| Formula | System | Theory | Remark | Result |
|---|---|---|---|---|
| a-In–Ga–Zn–O with cation ratio In:Ga:Zn = 1:1:2 | O atom (bonded to 1 In, 1 Ga and 1 Zn; to 1 In, 1 Ga and 2 Zn without the defect; 1.81 Å from the defect) at interstitial H (charge -1; as a hydroxyl; nearest metals Zn at 2.5 Å, Zn at 2.5 Å, Zn at 2.7 Å, Ga at 2.8 Å and In at 3.1 Å) | LAK on r²SCAN geometries | such values missed their lab check; a learned potential made the glass; it may ionize in a larger cell; metals trap two of the electrons, and in HSE06 such forms are almost never as stable as charge +1; includes a lasting rearrangement of the glass | oxygen-17 quadrupolar coupling C_Q 3.64 MHz |
| a-InZnO (In:Zn = 1:1) | O atom (bonded to 2 In and 1 Zn; 3.17 Å from the defect) at interstitial H (charge +1; as a hydroxyl; nearest metals In at 2.6 Å, In at 2.7 Å, In at 2.8 Å, Zn at 3.0 Å and In at 3.1 Å) | DFT (r2SCAN) | such values missed their lab check; a learned potential made the glass | oxygen-17 quadrupolar coupling C_Q 2.47 MHz; asymmetry parameter η of the electric field gradient tensor 0.52 |